Task: estimate the r²SCAN shifted to the HSE06 gap+SOC result for AgNp₂O₉Rb₃ (P3̄m1, No. 164).
Answer: theoretical absorption threshold measured from the band-gap energy 0.13 eV, lowest photon energy with direct absorption coefficient α_dir ≥ 10 μm⁻¹ 2.85 eV, α_direct at λ = 589 nm 5.5 per μm and maximum theoretical PV efficiency for a 0.5-micrometer-thick absorber (direct absorption only) 20.4 %

Q: What does r²SCAN+rVV10 shifted to the HSE06 gap give for NdRbTe₄ (P4/nbm, No. 125) (remark: 4f levels left out)?
A: The theoretical absorption threshold measured from the band-gap energy is 1.10 eV, the lowest photon energy with direct absorption coefficient α_dir ≥ 10 μm⁻¹ is 2.07 eV, the α_direct at λ = 589 nm is 14 per μm and the maximum theoretical PV efficiency for a 0.5-micrometer-thick absorber (direct absorption only) is 7.8 %.

Task: estimate the r²SCAN+rVV10 shifted to the HSE06 gap result for PaS₆Tl₂Tm₂ (C2/m, No. 12) (remark: 4f levels left out).
Answer: theoretical absorption threshold measured from the band-gap energy 0.05 eV, lowest photon energy with direct absorption coefficient α_dir ≥ 10 μm⁻¹ 4.56 eV, α_direct at λ = 589 nm 3.0 per μm and maximum theoretical PV efficiency for a 0.5-micrometer-thick absorber (direct absorption only) 17.8 %

Q: What does r²SCAN+rVV10 shifted to the HSE06 gap give for Br₈HgPb₄ (C2/m, No. 12)?
A: The theoretical absorption threshold measured from the band-gap energy is 0.52 eV, the lowest photon energy with direct absorption coefficient α_dir ≥ 10 μm⁻¹ is 3.93 eV, the α_direct at λ = 589 nm is 0.00 per μm and the maximum theoretical PV efficiency for a 0.5-micrometer-thick absorber (direct absorption only) is 6.2 %.

Task: estimate the r²SCAN shifted to the HSE06 gap result for HfN₄Na₂U (P2/m, No. 10).
Answer: theoretical absorption threshold measured from the band-gap energy 0.18 eV, lowest photon energy with direct absorption coefficient α_dir ≥ 10 μm⁻¹ 3.09 eV, α_direct at λ = 589 nm 0.00 per μm and maximum theoretical PV efficiency for a 0.5-micrometer-thick absorber (direct absorption only) 11.1 %

Q: What does r²SCAN shifted to the HSE06 gap give for Na2Se3 (Pnma)?
A: The theoretical absorption threshold measured from the band-gap energy is 1.14 eV, the lowest photon energy with direct absorption coefficient α_dir ≥ 10 μm⁻¹ is 2.61 eV, the α_direct at λ = 589 nm is 0.40 per μm and the maximum theoretical PV efficiency for a 0.5-micrometer-thick absorber (direct absorption only) is 10.9 %.

Task: estimate the r²SCAN+rVV10 shifted to the HSE06 gap result for Pt2TiS6 (C2/m).
Answer: theoretical absorption threshold measured from the band-gap energy 0.26 eV, lowest photon energy with direct absorption coefficient α_dir ≥ 10 μm⁻¹ 1.74 eV and maximum theoretical PV efficiency for a 0.5-micrometer-thick absorber (direct absorption only) 26.9 %

Q: What does r²SCAN+U shifted to the HSE06 gap give for Mn2O3 (P-1)?
A: The theoretical absorption threshold measured from the band-gap energy is 0.16 eV, the lowest photon energy with direct absorption coefficient α_dir ≥ 10 μm⁻¹ is 2.77 eV, the α_direct at λ = 589 nm is 0.00 per μm and the maximum theoretical PV efficiency for a 0.5-micrometer-thick absorber (direct absorption only) is 8.8 %.

Task: estimate the r²SCAN+U shifted to the HSE06 gap result for MnO₂₄P₆Sb₂V₃ (P1, No. 1).
Answer: theoretical absorption threshold measured from the band-gap energy 0.02 eV, lowest photon energy with direct absorption coefficient α_dir ≥ 10 μm⁻¹ 1.77 eV, α_direct at λ = 589 nm 0.00 per μm and maximum theoretical PV efficiency for a 0.5-micrometer-thick absorber (direct absorption only) 18.0 %

Q: What does r²SCAN shifted to the HSE06 gap give for CaK₂O₁₂Pu₃ (C2/m, No. 12)?
A: The theoretical absorption threshold measured from the band-gap energy is 0.03 eV, the lowest photon energy with direct absorption coefficient α_dir ≥ 10 μm⁻¹ is 2.98 eV, the α_direct at λ = 589 nm is 0.00 per μm and the maximum theoretical PV efficiency for a 0.5-micrometer-thick absorber (direct absorption only) is 9.1 %.

Q: What does r²SCAN+U shifted to the HSE06 gap give for CrV2O4 (I41/a)?
A: The theoretical absorption threshold measured from the band-gap energy is 0.32 eV, the lowest photon energy with direct absorption coefficient α_dir ≥ 10 μm⁻¹ is 2.25 eV, the α_direct at λ = 589 nm is 0.00 per μm and the maximum theoretical PV efficiency for a 0.5-micrometer-thick absorber (direct absorption only) is 15.7 %.

Q: What does r²SCAN+rVV10 shifted to the HSE06 gap give for Ba3Al2P4 (C2/c)?
A: The theoretical absorption threshold measured from the band-gap energy is 0.33 eV, the lowest photon energy with direct absorption coefficient α_dir ≥ 10 μm⁻¹ is 2.45 eV, the α_direct at λ = 589 nm is 1.1 per μm and the maximum theoretical PV efficiency for a 0.5-micrometer-thick absorber (direct absorption only) is 19.0 %.

Task: estimate the r²SCAN shifted to the HSE06 gap result for BaO₉Pu₂Rb₃ (Cm, No. 8).
Answer: theoretical absorption threshold measured from the band-gap energy 0.04 eV, lowest photon energy with direct absorption coefficient α_dir ≥ 10 μm⁻¹ 3.70 eV, α_direct at λ = 589 nm 0.00 per μm and maximum theoretical PV efficiency for a 0.5-micrometer-thick absorber (direct absorption only) 10.9 %

Q: What does r²SCAN+rVV10 shifted to the HSE06 gap give for HgK₂NpS₄ (P2/m, No. 10)?
A: The theoretical absorption threshold measured from the band-gap energy is 0.39 eV, the lowest photon energy with direct absorption coefficient α_dir ≥ 10 μm⁻¹ is 3.04 eV, the α_direct at λ = 589 nm is 4.8 per μm and the maximum theoretical PV efficiency for a 0.5-micrometer-thick absorber (direct absorption only) is 17.1 %.

Task: estimate the r²SCAN+rVV10 shifted to the HSE06 gap result for Br₃Hg₃Sb (Pm, No. 6).
Answer: theoretical absorption threshold measured from the band-gap energy 0.01 eV, lowest photon energy with direct absorption coefficient α_dir ≥ 10 μm⁻¹ 1.77 eV, α_direct at λ = 589 nm 15 per μm and maximum theoretical PV efficiency for a 0.5-micrometer-thick absorber (direct absorption only) 32.6 %

Task: estimate the r²SCAN+rVV10 shifted to the HSE06 gap result for ruthenium diselenide (C2/m, No. 12).
Answer: theoretical absorption threshold measured from the band-gap energy 0.35 eV, lowest photon energy with direct absorption coefficient α_dir ≥ 10 μm⁻¹ 1.44 eV, α_direct at λ = 589 nm 40 per μm and maximum theoretical PV efficiency for a 0.5-micrometer-thick absorber (direct absorption only) 16.8 %